DFT results

Compound	Space group	System	Theory	Result
magnesium zinc tungsten oxide (MgZn2WO6)	#146	point defect Al_Zn (3-fold site), 1 of 8 replaced	vdW-DF2	total magnetic moment per cell 0.989 Bohr magnetons; largest atomic spin magnetic moment 0.237 Bohr magnetons
GeO6Ti2	#136	-	r2SCAN	calculated smallest direct gap 1.766 eV